compound & system & method & remark & log10 of the uptake rate ratio of Mo(110) to HfO$_{2}$ at 250 °C & log10 of the uptake rate ratio of Mo(110) to HfO$_{2}$ at 400 °C & log10 of the uptake rate ratio of Mo(110) to HfO$_{2}$ at 550 °C \\
\hline
bare Mo(110) versus amorphous HfO2 with 6.7 OH per nm² & initial uptake of MoCl5 with no inhibitor, precursor at 10 Pa & transition-state theory on rev-vdW-DF2//r²SCAN+rVV10 (no better than guessing on published processes) & this method missed its lab check on sticking probabilities; first steps on ideal surfaces, not a film's selectivity; one patch of a glass that a learned potential made; this approach missed its lab check on selectivity; uptake on HfO2 may be too high; uptake on Mo(110) may be too high & 0.0 & 0.0 & 0.0 \\